Computed values

SiH3OC(CF3)(CHC(CF3)(O)) adsorbed on Rh(100) | detailed balance with unit sticking on rev-vdW-DF2 (remark: this method missed its lab check on binding energies; some starts fell apart, so it may be short-lived) | common logarithm of the desorption rate coefficient k_des in s⁻¹ at 200 °C -8.8 | common logarithm of the desorption rate coefficient k_des in s⁻¹ at 300 °C -3.8 | common logarithm of the desorption rate coefficient k_des in s⁻¹ at 400 °C -0.4